| Formula | Space group | Case | Theory | Remark | Result | measured |
|---|---|---|---|---|---|---|
| MgSi2O5 | Cmcm | - | r2SCAN | doubtful: two programs disagree under PBEsol | lattice parameter a 3.188 Å; b lattice parameter 9.897 Å | - |
| WMn2Pt | P4/mmm | -0.8% uniaxial strain along [110] | PBEsol | - | lattice parameter a 3.783 Å; cell length c 3.601 Å; density 15.76 g/cm3; average distance from each atom to its closest neighbor 2.611 Å; shortest bond length from Mn to its first coordination sphere 2.611 Å; first-shell Mn bond distance (max.) 2.685 Å | - |
| ZnCd3S3Se | P3m1 | at 1 GPa | r2SCAN | - | lattice parameter a 4.077 Å; cell length c 13.52 Å; density 4.930 g/cm3; average distance from each atom to its closest neighbor 2.488 Å; average nearest-neighbor distance at the 4-coordinate Zn site 2.438 Å | - |
| Fe2Pd3Au | P4/mmm | - | r2SCAN | - | lattice parameter a 2.768 Å; cell length c 11.40 Å; density 11.93 g/cm3; average distance from each atom to its closest neighbor 2.659 Å | - |
| HfNbTa2Ge2 | Cmcm | at 2.5 GPa | r2SCAN | - | lattice parameter a 5.388 Å; b lattice parameter 14.46 Å; cell length c 5.391 Å; density 12.31 g/cm3; average distance from each atom to its closest neighbor 2.701 Å; shortest bond length from Hf to its first coordination sphere 2.708 Å | - |
| Ti6InGe | P-6m2 | - | r2SCAN | - | lattice parameter a 5.781 Å; cell length c 4.684 Å; density 5.815 g/cm3; average distance from each atom to its closest neighbor 2.853 Å | - |
| ZrTiTa4Mo6 | C2/m | at 2.5 GPa | r2SCAN | - | lattice parameter a 9.066 Å; b lattice parameter 6.411 Å; cell length c 7.208 Å; density 12.02 g/cm3; average distance from each atom to its closest neighbor 2.765 Å; shortest bond length from Ta to its first coordination sphere 2.759 Å | - |
| Sc4InN5 | Immm | - | HSE06 | - | lattice parameter a 3.202 Å; b lattice parameter 4.522 Å; cell length c 15.95 Å; density 5.243 g/cm3; average distance from each atom to its closest neighbor 2.231 Å; average distance from Sc to its 6 nearest neighbors 2.251 Å | - |
| FeAl | Imma | at 2 GPa | r2SCAN | - | lattice parameter a 3.122 Å; b lattice parameter 3.990 Å; cell length c 8.053 Å; density 5.483 g/cm3; average distance from each atom to its closest neighbor 2.466 Å; shortest bond length from Fe to its first coordination sphere 2.391 Å | FeAl (Pm-3m) at ambient pressure: density = 5.56 g/cm³ |
| GaAl3N4 | Cm | - | r2SCAN | - | lattice parameter a 11.44 Å; b lattice parameter 3.125 Å; cell length c 5.410 Å; density 4.029 g/cm3; average distance from each atom to its closest neighbor 1.894 Å; β (conventional cell) 118.2 deg | - |
| Sc2ZrAl6 | P6/mmm | - | r2SCAN | - | lattice parameter a 7.687 Å; cell length c 3.184 Å; density 3.496 g/cm3; average distance from each atom to its closest neighbor 2.708 Å | - |
| MgLa2HfO6 | R-3 | - | HSE06 | - | lattice parameter a 5.728 Å; cell length c 13.78 Å; density 7.338 g/cm3; average distance from each atom to its closest neighbor 2.128 Å | - |
| Ir3Ga2Al | P4/mmm | - | r2SCAN | - | lattice parameter a 3.014 Å; cell length c 9.051 Å; density 15.01 g/cm3; average distance from each atom to its closest neighbor 2.608 Å; shortest bond length from Ir to its first coordination sphere 2.599 Å; first-shell Ir bond distance (max.) 2.617 Å | - |
| AsN | C2/m | - | rev-vdW-DF2 | - | lattice parameter a 6.233 Å; b lattice parameter 3.590 Å; density 3.120 g/cm3; average distance from each atom to its closest neighbor 1.800 Å; β (conventional cell) 109.0 deg | - |
| MgSnP2 | I-42d | +2.4% uniaxial strain along [110] | r2SCAN | - | lattice parameter a 5.972 Å; cell length c 11.33 Å; density 3.371 g/cm3; average distance from each atom to its closest neighbor 2.528 Å; shortest bond length from Mg to its first coordination sphere 2.550 Å; first-shell Mg bond distance (max.) 2.569 Å | - |
| CsSnFBr2 | P21/m | at 3 GPa | HSE06 | - | lattice parameter a 8.252 Å; b lattice parameter 4.268 Å; cell length c 8.396 Å; density 5.063 g/cm3; average distance from each atom to its closest neighbor 2.588 Å; shortest bond length from Br to its first coordination sphere 2.941 Å | - |
| BiF3 | Cmcm | - | r2SCAN | - | lattice parameter a 3.819 Å; b lattice parameter 7.866 Å; cell length c 7.248 Å; density 8.114 g/cm3; average distance from each atom to its closest neighbor 2.305 Å; average distance from Bi to its 9 nearest neighbors 2.424 Å | BiF3 (phase not stated): density = 8.25 g/cm³ (293 K) |
| MgTiN2 | R-3m | at 3 GPa | HSE06 | - | lattice parameter a 2.986 Å; cell length c 14.83 Å; density 4.361 g/cm3; average distance from each atom to its closest neighbor 2.092 Å; shortest bond length from N to its first coordination sphere 2.062 Å; first-shell N bond distance (max.) 2.183 Å | - |
| MoS3 | Imma | +1% biaxial strain in the (001) plane | r2SCAN | - | lattice parameter a 6.898 Å; b lattice parameter 8.136 Å; cell length c 5.536 Å; density 4.108 g/cm3; average distance from each atom to its closest neighbor 2.247 Å; shortest bond length from Mo to its first coordination sphere 2.331 Å | - |
| AlAsSiSe | P3m1 | - | HSE06+D3 | - | lattice parameter a 3.706 Å; cell length c 8.170 Å; density 3.570 g/cm3; average distance from each atom to its closest neighbor 2.406 Å; shortest bond length from Al to its first coordination sphere 2.420 Å; first-shell Al bond distance (max.) 2.426 Å | - |
| TiVCSi | Pmm2 | - | r2SCAN | - | lattice parameter a 2.894 Å; b lattice parameter 5.542 Å; cell length c 6.306 Å; density 4.560 g/cm3; average distance from each atom to its closest neighbor 2.168 Å | - |
| Ru2PtNi | Cmmm | +1.6% biaxial strain in the (100) plane | r2SCAN | - | lattice parameter a 5.177 Å; b lattice parameter 7.774 Å; cell length c 2.697 Å; density 13.95 g/cm3; average distance from each atom to its closest neighbor 2.588 Å; shortest bond length from Pt to its first coordination sphere 2.588 Å | - |
| Y2CuAgSn | Amm2 | at 4 GPa | r2SCAN | - | lattice parameter a 3.525 Å; b lattice parameter 4.369 Å; cell length c 13.91 Å; density 7.253 g/cm3; average distance from each atom to its closest neighbor 2.773 Å; shortest bond length from Ag to its first coordination sphere 2.589 Å | - |
| NiAgIn4 | P4/mmm | at 3 GPa | r2SCAN | - | lattice parameter a 4.367 Å; cell length c 6.553 Å; density 8.315 g/cm3; average distance from each atom to its closest neighbor 2.676 Å; shortest bond length from Ni to its first coordination sphere 2.648 Å; first-shell Ni bond distance (max.) 2.648 Å | - |
| Ba2PdPtH8 | C2/m | - | r2SCAN | - | lattice parameter a 8.693 Å; b lattice parameter 5.098 Å; cell length c 8.698 Å; density 5.659 g/cm3; average distance from each atom to its closest neighbor 1.837 Å; β (conventional cell) 117.2 deg | - |
| NbW2Mo | Fm-3m | - | r2SCAN | - | lattice parameter a 6.383 Å; density 14.22 g/cm3; average distance from each atom to its closest neighbor 2.764 Å | - |
| GaPO4 | I-4 | - | HSE06 | - | lattice parameter a 4.988 Å; cell length c 7.450 Å; density 2.951 g/cm3; average distance from each atom to its closest neighbor 1.575 Å; shortest bond length from Ga to its first coordination sphere 1.819 Å; first-shell Ga bond distance (max.) 1.819 Å | GaPO4 (trigonal, P3121): density = 3.567 g/cm³ |
| In3GaAs3Sb | R3m | - | r2SCAN | - | lattice parameter a 4.325 Å; cell length c 42.35 Å; density 5.524 g/cm3; average distance from each atom to its closest neighbor 2.599 Å | - |
| InGa4P2As3 | R3m | +1.2% biaxial strain in the (0001) plane | HSE06 | - | lattice parameter a 4.066 Å; cell length c 49.02 Å; density 4.830 g/cm3; average distance from each atom to its closest neighbor 2.431 Å; shortest bond length from As to its first coordination sphere 2.460 Å; first-shell As bond distance (max.) 2.639 Å | - |
| InB3N4 | P-43m | -1% biaxial strain in the (111) plane | r2SCAN | - | lattice parameter a 3.996 Å; density 5.292 g/cm3; average distance from each atom to its closest neighbor 1.693 Å; shortest bond length from In to its first coordination sphere 1.962 Å; first-shell In bond distance (max.) 1.964 Å; εzz (z normal to the (111) plane) 0.807 % | - |
| Ga3PSb2 | P3m1 | - | r2SCAN | - | lattice parameter a 4.183 Å; cell length c 10.26 Å; density 5.168 g/cm3; average distance from each atom to its closest neighbor 2.504 Å; shortest bond length from P to its first coordination sphere 2.361 Å; first-shell P bond distance (max.) 2.510 Å | - |
| Cr5Te | Cmmm | at 8 GPa | PBEsol | - | lattice parameter a 4.040 Å; b lattice parameter 12.19 Å; cell length c 2.963 Å; density 8.822 g/cm3; average distance from each atom to its closest neighbor 2.420 Å; average nearest-neighbor distance at the 12-coordinate Cr site 2.620 Å | - |